r²SCAN+U predicts that Bi₂MgFeO₆ (R3, no. 146) has a ratio of bulk to shear moduli (K/G) of 1.95, a longitudinal sound velocity of 5.00 km s⁻¹, a speed of sound (transverse waves) of 2.76 km s⁻¹, an average speed of sound of 3.07 km s⁻¹, a T_Debye of 394 K and a minimum lattice thermal conductivity of 1.1 W/(m·K).